Computed values

## bare a-Al2O3, ligand transfer O* + NbCl5 → O-NbCl4* + Cl*, which hands Cl to a top Al atom (originally bonded to 3 O), in-plane supercell area: 1.11 nm2
ωB97M-V//r2SCAN+rVV10 results
remark: not checked against measurements; a higher saddle may lie on the way; one patch of a glass that a learned potential made
transition-state energy (relative to the separated reactants): -2.08 eV
reverse barrier: 0.35 eV

## α-cristobalite SiO2(101) with 4.9 single silanols per nm², etch step (*O)3Si(OH) + HF(g) + NH3(g) → (*O)3SiF + H2O(g) + NH3(g) (HF replacing OH, with NH3 as the proton's relay), 1.63 nm² cell
r2SCAN+rVV10 results
remark: this method missed its lab check on barriers; a higher saddle may lie on the way; the saddle covers only a later part of the step
transition-state energy (relative to the separated reactants): -0.75 eV